Computed values

Calculations on a (001) thin film of Ag (metallic silver) (about 8 Å thick, with Pd for the outermost Ag) with PBEsol yield a WF of 5.17 eV.

With PBE, we obtain for a freestanding sheet of ordered W$_{0.5}$Mo$_{0.5}$Te$_{2}$ [C2/m] (1 layer) a valence band maximum below the vacuum level of 4.77 eV.

With WC, we obtain for the (11$\bar{2}$0) face of CdSiCTe [R3m] (3.9 Å film) a computed band gap of 1.42 eV.

With LDA, we obtain for Sn substituting for Al (site 2 of 3) in CrAl3O6 [R3] (1 in 12) a net spin magnetic moment per cell of 13 μB and a maximum local spin moment of 3.251 μB.